Computed values

Nb3SnC2 (space group P6_3/mmc) was studied in DFT (r2SCAN), where its bulk modulus B equals 198 GPa.

LaTa2O5N (space group P21) was studied in DFT (r2SCAN), where its bulk modulus B equals 178 GPa.

Within r2SCAN+rVV10, MnN4H8Cl2 (space group C2/m) is found to have a bulk modulus B of 29 GPa.

FeCoNiAl (space group F-43m) was studied in DFT (r2SCAN), where its bulk modulus B equals 182 GPa.